amorphous InGaZnO4 of low density (4.75 g/cm³), Zn atom (bonded to 4 O; 3.18 Å from the defect) at an O vacancy holding one H (charge -1; as H on metal; the missing O was bonded to 1 Ga and 3 Zn; nearest metals Ga at 1.7 Å, Zn at 1.8 Å, Zn at 2.1 Å, Ga at 3.7 Å and In at 3.7 Å) by DFT-r2SCAN (remark: such values missed their lab check; a learned potential made the glass; it may ionize in a larger cell; metals trap two of the electrons, and in HSE06 such forms are almost never as stable as charge +1) → nuclear quadrupole coupling constant C_Q of ⁶⁷Zn 27.9 MHz, asymmetry parameter η of the electric field gradient tensor 0.45